Simulation summary

Ga2Al2B2As5P [C2] by r2SCAN meta-GGA -> ΔEf -0.24 eV/atom
HfVO₄ [P2/c] by HSE06 hybrid DFT -> ΔEf -3.10 eV/atom
MgYAgAu [I4/mmm] by r2SCAN meta-GGA -> ΔEf -0.52 eV/atom
K₂Rb₃AuO₂Te [Pmm2] by r²SCAN+rVV10 (remark: doubtful: it includes the strain energy of another functional's geometry) -> ΔEf -1.20 eV/atom